At the WC level, a (001)-oriented surface of TiAgIn in C2/m (9.6 Å thick film) (remark: doubtful: a label or description may not fit the structure that was computed) shows a net magnetization of 0.38 μB per atom.

According to PET-OMat-S (machine-learned potential), BPSe₄ in I4̄ has a Voigt–Reuss–Hill shear modulus of 23.93 GPa, an aggregate Young's modulus Y (VRH) of 54.79 GPa, a c11 of 53.49 GPa, a c12 of 1.92 GPa, a c13 of 16.38 GPa and a c33 of 58.69 GPa.

At the DFT (r2SCAN) level, IrAlO4 in Cmmm shows a cell parameter a of 6.223 Å, a length of lattice vector b of 6.293 Å, a unit-cell parameter c of 3.011 Å, a ρ of 7.976 g/cm^3, an average distance from each atom to its closest neighbor of 1.910 Å and an average distance from Ir to its 6 nearest neighbors of 1.946 Å.

At the TASK level, the neutral point defect V_H (site 1 of 2) in β-RbSiH₃ (30-atom simulation cell) shows a total magnetic moment per cell of 0.998 μ_B and a largest local spin magnetic moment μ_spin of 0.287 μ_B.